[r2SCAN] Mo6Ta5Nb (Immm), P = 9 GPa: lattice constant a = 4.495 Å, lattice constant b = 6.354 Å, lattice constant c = 13.49 Å, density = 13.56 g/cm³, mean distance to the nearest neighbour = 2.750 Å, shortest distance from Nb to its first shell of neighbours = 2.750 Å
[r2SCAN] InSc2S (R-3m), uniaxial [1-100] strain of +1.5%: lattice constant a = 3.610 Å, lattice constant c = 22.55 Å, density = 4.677 g/cm³, mean distance to the nearest neighbour = 2.680 Å, shortest distance from S to its first shell of neighbours = 2.547 Å, longest distance from S to its first shell of neighbours = 2.558 Å